DFT results

With Stillinger-Weber (force field), we obtain for Cd₂HgZn₂Te₅ (R3m, No. 160) a lowest optical-branch frequency at the BZ center (negative for an imaginary mode) of 25.78 1/cm. With DFT (LDA), we obtain for Ga₂In₂As₂PSb (P2, No. 3) a lowest optical-branch frequency at the BZ center (negative for an imaginary mode) of 50.98 1/cm. Calculations on K₂ScF₅ (P4/mmm, No. 123) with DFT-PBEsol yield a lowest optical-branch frequency at the BZ center (negative for an imaginary mode) of -62.05 1/cm, an average high-frequency dielectric constant of 1.969, a zero-frequency electronic refractive index (directional average) of 1.403 and a ne − no of 0.019. With DFT-r2SCAN, we obtain for La₂Ni₃Ge (P6̄m2, No. 187) (-0.5% biaxial strain in the (0001) plane) a lowest optical-branch frequency at the BZ center (negative for an imaginary mode) of 73.76 1/cm. With DFT-PBEsol, we obtain for ZrW₂Mo₅ (I4/mmm, No. 139) (on the lattice of TaW2Mo5) a lowest optical-branch frequency at the BZ center (negative for an imaginary mode) of 129.2 1/cm. Calculations on Hf4N (Pm-3m) (-2.25% uniaxial strain along [001]) with DFT-HSE06 yield a lowest optical-branch frequency at the BZ center (negative for an imaginary mode) of 81.41 1/cm. With SOGGA, we obtain for CoRu₇ (Fm3̄m, No. 225) a lowest optical-branch frequency at the BZ center (negative for an imaginary mode) of 118.7 1/cm. With DFT-r2SCAN, we obtain for HfAu₂ (I4/mmm, No. 139) a lowest optical-branch frequency at the BZ center (negative for an imaginary mode) of 94.04 1/cm. Calculations on SrPd3Au2 (P6/mmm) with PET-OMat-S (machine-learned potential) yield a lowest optical-branch frequency at the BZ center (negative for an imaginary mode) of 39.13 1/cm. With DFT-r2SCAN, we obtain for Cs₃Rb₂AuSb₂ (R3̄m, No. 166) a lowest optical-branch frequency at the BZ center (negative for an imaginary mode) of 31.84 1/cm, an average high-frequency dielectric constant of 6.183 and a zero-frequency electronic refractive index (directional average) of 2.486. With MACE-MPA-0 (machine-learned potential), we obtain for Ti4Fe (I4/m) (+1.6% biaxial strain in the (001) plane, other dimensions held) a lowest optical-branch frequency at the BZ center (negative for an imaginary mode) of 80.27 1/cm. Calculations on InLaAg2 (Fm-3m) with PET-OMAD-S (machine-learned potential) yield a lowest optical-branch frequency at the BZ center (negative for an imaginary mode) of 72.04 1/cm. With PET-OMat-S (machine-learned potential), we obtain for SrCoF6 (R-3m) a lowest optical-branch frequency at the BZ center (negative for an imaginary mode) of -62.23 1/cm. Calculations on wakefieldite (yttrium vanadate) with DFT-PBEsol yield a lowest optical-branch frequency at the BZ center (negative for an imaginary mode) of 88.92 1/cm. With vdW-DF2, we obtain for LiAuH2 (R-3m) a lowest optical-branch frequency at the BZ center (negative for an imaginary mode) of 149.1 1/cm. Calculations on SrScZn₂Ga₂ (P3̄m1, No. 164) with DFT (LDA) yield a lowest optical-branch frequency at the BZ center (negative for an imaginary mode) of 97.12 1/cm. With DFT (LDA), we obtain for α-stannous selenide (Pnma, No. 62) (+1.6% uniaxial strain along [100]) a lowest optical-branch frequency at the BZ center (negative for an imaginary mode) of 27.11 1/cm. With rVV10, we obtain for AsCl2Br (P1) (remark: doubtful: it relaxed to a cell whose proportions differ from the given one's by over 8%) a lowest optical-branch frequency at the BZ center (negative for an imaginary mode) of 53.82 1/cm. With DFT-r2SCAN, we obtain for Co₂FeSn₃ (Cmmm, No. 65) (remark: not the ground state; doubtful: it relaxed to a cell whose proportions differ from the given one's by over 8%) a lowest optical-branch frequency at the BZ center (negative for an imaginary mode) of 81.28 1/cm. Calculations on ordered Hf₂Ge₀.₅Si₀.₅ (I422, No. 97) with PET-OMat-S (machine-learned potential) yield a lowest optical-branch frequency at the BZ center (negative for an imaginary mode) of 96.33 1/cm. With DFT-PBEsol, we obtain for Ra₂SrHf₂O₇ (I4/mmm, No. 139) (remark: doubtful: two programs disagree under PBEsol) a lowest optical-branch frequency at the BZ center (negative for an imaginary mode) of -27.38 1/cm. With HSE06+D3(BJ), we obtain for HgGaBr₄ (P1̄, No. 2) (on the lattice of HgGaCl4) a lowest optical-branch frequency at the BZ center (negative for an imaginary mode) of 23.53 1/cm. Calculations on IrPt₂Sn (P4/mmm, No. 123) with DFT-PBEsol yield a lowest optical-branch frequency at the BZ center (negative for an imaginary mode) of 96.99 1/cm. Calculations on Cs₂AcLaTeS₃ (Pm, No. 6) with DFT-PBEsol yield a lowest optical-branch frequency at the BZ center (negative for an imaginary mode) of 31.48 1/cm, an average high-frequency dielectric constant of 5.202 and a zero-frequency electronic refractive index (directional average) of 2.281.